Calculated properties

Compound; Symmetry; Case; Theory; Remark; net magnetic moment of the simulation cell (spin only) [μB]; Maximum site-projected spin moment [μB]
t-HfO2; -; rhodium incorporated on the hafnium sublattice (Rh(Hf)), 1-in-8 replacement; r²SCAN; -; 1; 0.697
Al1 Bi1 O3; No. 99; cadmium incorporated on the aluminum sublattice (Cd(Al)), 1-in-8 replacement; GGA-PBEsol; doubtful: the moment doesn't fit the electron count, so bands are partly filled on this k-mesh; 0.521; 0.043